PET-OMat-S (machine-learned potential) predicts that a neutral Al-on-P antisite (AlP) in ordered Ga0.5Al0.5P0.5As0.5 in No. 25 (relative to the pure elements, supercell of 32 atoms) has a defect formation energy of 3.18 eV.

DFT-r2SCAN gives a neutral Zr vacancy defect (VZr) (site 3 of 3) in AlRu6Zr5 in No. 71 (relative to the pure elements, supercell of 24 atoms) a defect formation energy of 4.87 eV.